Computed values

## HfZrO$_4$ in P$\bar{1}$, No. 2, Na atom occupying a Hf lattice site ($\mathrm{Na_{Hf}}$), an ordered alloy
r2SCAN meta-GGA results
remark: this charge state isn't settled
closest sodium–oxygen distance, charge state +1: 2.05 Å
sodium displacement from the lattice site in the +1 charge state: 0.68 Å
closest sodium–oxygen distance, charge state -1: 2.20 Å
sodium displacement from the lattice site in the -1 charge state: 0.16 Å
closest sodium–oxygen distance, charge state -2: 2.20 Å
sodium displacement from the lattice site in the -2 charge state: 0.06 Å

## rutile GeO2 in P42/mnm, interstitial Na
DD-RSH-CAM results
closest sodium–oxygen distance, charge state +1: 1.91 Å

## WO$_3$ in P2$_1$/c, No. 14, Na interstitial defect ($\mathrm{Na_{i}}$)
r2SCAN meta-GGA results
closest sodium–oxygen distance, charge state +1: 2.30 Å

## ferroelectric LiNbO$_3$ in R3c, No. 161, Na interstitial defect ($\mathrm{Na_{i}}$)
r2SCAN meta-GGA results
remark: this charge state isn't settled
closest sodium–oxygen distance, charge state 0: 2.14 Å

## ZnInGaO$_4$ in R3m, No. 160, Na atom occupying a Ga lattice site ($\mathrm{Na_{Ga}}$)
r2SCAN meta-GGA results
closest sodium–oxygen distance, charge state 0: 2.09 Å
sodium displacement from the lattice site in the 0 charge state: 0.49 Å
closest sodium–oxygen distance, charge state -1: 2.10 Å
sodium displacement from the lattice site in the -1 charge state: 0.04 Å
closest sodium–oxygen distance, charge state -2: 2.11 Å
sodium displacement from the lattice site in the -2 charge state: 0.08 Å

## ZrSiO4 in I41/amd, interstitial Na
DD-RSH-CAM results
remark: this charge state isn't settled
closest sodium–oxygen distance, charge state -1: 2.03 Å

## LiNbO3-type LiTaO$_3$, Na atom occupying a Li lattice site ($\mathrm{Na_{Li}}$)
HSE06 hybrid DFT results
remark: this charge state isn't settled
closest sodium–oxygen distance, charge state +4: 2.13 Å
sodium displacement from the lattice site in the +4 charge state: 1.14 Å
closest sodium–oxygen distance, charge state +3: 2.12 Å
sodium displacement from the lattice site in the +3 charge state: 0.89 Å
closest sodium–oxygen distance, charge state 0: 2.16 Å
sodium displacement from the lattice site in the 0 charge state: 0.13 Å

## normal spinel MgAl$_2$O$_4$, Na atom occupying a Mg lattice site ($\mathrm{Na_{Mg}}$)
HSE06 hybrid DFT results
closest sodium–oxygen distance, charge state +1: 2.05 Å
sodium displacement from the lattice site in the +1 charge state: 0.03 Å
closest sodium–oxygen distance, charge state 0: 2.06 Å
sodium displacement from the lattice site in the 0 charge state: 0.02 Å
closest sodium–oxygen distance, charge state -1: 2.06 Å
sodium displacement from the lattice site in the -1 charge state: 0.00 Å

## orthorhombic PbZrO$_3$, Na atom occupying a Zr lattice site ($\mathrm{Na_{Zr}}$)
DD-RSH-CAM results
remark: this charge state isn't settled
closest sodium–oxygen distance, charge state -1: 2.28 Å
sodium displacement from the lattice site in the -1 charge state: 0.26 Å
closest sodium–oxygen distance, charge state -3: 2.19 Å
sodium displacement from the lattice site in the -3 charge state: 0.12 Å

## α-TeO$_2$ in P4$_1$2$_1$2, No. 92, Na interstitial defect ($\mathrm{Na_{i}}$)
r2SCAN meta-GGA results
closest sodium–oxygen distance, charge state +1: 2.11 Å